Task: estimate the a learned potential, on slabs that it relaxed and DFT didn't result for EuCo2P2 in #139 (face: (0 0 1)).
Answer: average surface energy of the equilibrium crystal shape from slabs relaxed with a machine-learned potential rather than DFT 1.33 J/m^2, relative area of the predominant {hkl} family on the equilibrium crystal shape (ECS), from MLIP-optimized slabs without DFT reoptimization 44 %, flatness of the equilibrium crystal shape from slabs relaxed with a machine-learning potential rather than DFT 1.43, equilibrium crystal shape (ECS) elongation from MLFF-relaxed slabs without DFT relaxation 1, sphericity of the equilibrium crystal shape from slabs relaxed with a machine-learning potential rather than DFT 0.93 and area fraction of {001} facets in the Wulff shape (MLIP-relaxed slabs, no DFT relaxation) 13 %